Calculated properties

ZnSiN₂ (space group P3m1) by PBE+D3 -> volume 11 Å³ per atom
GeSi₃O₈ (space group P3), (0001) in-plane biaxial strain of -1.5%, no out-of-plane cell relaxation by r2SCAN -> mean distance to the nearest neighbour 1.616 Å, shortest distance from O to its first shell of neighbours 1.599 Å, longest distance from O to its first shell of neighbours 1.732 Å
InGe (indium germanide) (space group F-43m) by PBEsol -> density 5.437 g/cm³, mean distance to the nearest neighbour 2.649 Å, lattice constant a 6.118 Å, mean distance from the In site to its 4 nearest neighbours 2.649 Å
Hf2Ti2AlN3 (space group P63/mmc), -2% biaxial strain in the (0001) plane by r2SCAN -> density of states within about 0.4 eV of the Fermi level 0.242 states/eV per atom, mean in-plane stress, positive in tension -8.924 GPa
Hf₂ZrTiSi₄ (hafnium zirconium titanium silicide) (space group Pm), biaxially strained by +1.5% in the (001) plane by r2SCAN -> longest distance from Ti to its first shell of neighbours 2.825 Å, strain normal to the (001) plane -1.183 %
rock-salt MgS (space group Fm-3m), biaxially strained by -2% in the (001) plane by WC -> electron effective mass 0.35 electron masses
Mg₃Cd₃Zn₂S₈ (magnesium cadmium zinc sulfide) (space group C2/m) by vdW-DF-cx (remark: doubtful) -> electron effective mass 0.26 electron masses
Mo₂TaGeSi₅ (space group Cm) by r2SCAN -> density 7.705 g/cm³, mean distance to the nearest neighbour 2.619 Å, lattice constant a 12.18 Å, lattice constant b 4.591 Å, lattice constant c 4.602 Å, β of the conventional cell 101.1 °
GaAlO₃ (gallium aluminum oxide) (space group R32) by r2SCAN -> shear modulus (Hill average) 129.2 GPa, Young's modulus (Hill average) 329.9 GPa, elastic constant C11 451.7 GPa, elastic constant C12 179.4 GPa, elastic constant C13 131.1 GPa
Ga₆PSb₅ (space group Cm) by PBEsol -> formation energy -0.1 eV per atom
dhcp Pd, biaxially strained by +1% in the (0001) plane by PBE -> lowest optical phonon at the zone centre (negative if imaginary) 54.11 cm⁻¹
Cr₃Sn₂O₉ (chromium tin oxide) (space group Cc) by PBE+U -> lattice constant a 7.963 Å, lattice constant b 17.02 Å, lattice constant c 7.059 Å, β of the conventional cell 121.1 °